First-principles data

Ta2Ti2GeSi in #99, +2.25% shear strain between [110] and [001] / HISS+SOC / computed energy gap: 0.0 eV
Sr3Zn3BiAs2H3 in #146 / HSE06 / computed energy gap: 1.8 eV
Cu3Co in #47 / r2SCAN / computed energy gap: 0.0 eV
rutile WO2 in P42/mnm / LDA / computed energy gap: 0.0 eV